Pd6Ba2GeTe [No. 12] by r²SCAN -> volume 23 Å³/atom
Ti-Fe-Al compound Ti2FeAl2 [No. 141] by r²SCAN -> volume 16 Å³/atom